Simulation summary

Calculations on ZrGeO4 [I41/amd] with r2SCAN yield a rms displacement at 298 K (Zr, c) of 0.054 Å, a rms displacement at 298 K (Zr, perpendicular to c) of 0.056 Å, a rms displacement at 298 K (Ge, c) of 0.047 Å, a rms displacement at 298 K (Ge, perpendicular to c) of 0.061 Å, a rms displacement at 298 K (O, c) of 0.068 Å and a rms displacement at 298 K (O, perpendicular to c) of 0.087 Å.
With r2SCAN, we obtain for CrN [Cmcm, No. 63] a rms displacement at 298 K (Cr, a) of 0.052 Å, a rms displacement at 298 K (Cr, b) of 0.050 Å, a rms displacement at 298 K (Cr, c) of 0.049 Å, a rms displacement at 298 K (N, a) of 0.056 Å, a rms displacement at 298 K (N, b) of 0.055 Å and a rms displacement at 298 K (N, c) of 0.057 Å.
Calculations on Sr2PN3 [Cmce, No. 64] with r2SCAN yield a rms displacement at 298 K (N, a) of 0.076 Å, a rms displacement at 298 K (N, b) of 0.080 Å and a rms displacement at 298 K (N, c) of 0.074 Å.
With r2SCAN, we obtain for double perovskite MgCa2TeO6 a rms displacement at 298 K (Te, a) of 0.052 Å, a rms displacement at 298 K (Te, b) of 0.052 Å, a rms displacement at 298 K (Te, c) of 0.052 Å, a rms displacement at 298 K (O, a) of 0.079 Å, a rms displacement at 298 K (O, b) of 0.080 Å and a rms displacement at 298 K (O, c) of 0.080 Å.
Calculations on BaCu2O3 [Cmmm] with r2SCAN yield a rms displacement at 298 K (Ba, a) of 0.077 Å, a rms displacement at 298 K (Ba, b) of 0.096 Å, a rms displacement at 298 K (Ba, c) of 0.084 Å, a rms displacement at 298 K (Cu, a) of 0.067 Å, a rms displacement at 298 K (Cu, b) of 0.064 Å and a rms displacement at 298 K (Cu, c) of 0.104 Å.
Calculations on BiNi2ScO6 [R3] with r2SCAN+U yield a rms displacement at 298 K (O, c) of 0.077 Å and a rms displacement at 298 K (O, perpendicular to c) of 0.072 Å.
With r2SCAN, we obtain for scheelite-type VErO4 a rms displacement at 298 K (Er, c) of 0.062 Å, a rms displacement at 298 K (Er, perpendicular to c) of 0.065 Å, a rms displacement at 298 K (V, c) of 0.069 Å, a rms displacement at 298 K (V, perpendicular to c) of 0.058 Å, a rms displacement at 298 K (O, c) of 0.081 Å and a rms displacement at 298 K (O, perpendicular to c) of 0.081 Å.
Calculations on GaAgTeS [Cc, No. 9] with r2SCAN+rVV10 yield a rms displacement at 298 K (Ag, a) of 0.167 Å, a rms displacement at 298 K (Ag, b) of 0.171 Å, a rms displacement at 298 K (Ag, c) of 0.170 Å, a rms displacement at 298 K (Ga, a) of 0.116 Å, a rms displacement at 298 K (Ga, b) of 0.116 Å and a rms displacement at 298 K (Ga, c) of 0.112 Å.